Simulation summary

Formula; Space group; System; Method; Result
Sc₆NiPt₃Cu₆; P-6, no. 174; at 3 GPa; PBEsol; volume 16.0 A^3/atom
Fe₃In; Fm-3m, no. 225; -; WC; net magnetic moment μ 1.68 Bohr magnetons per atom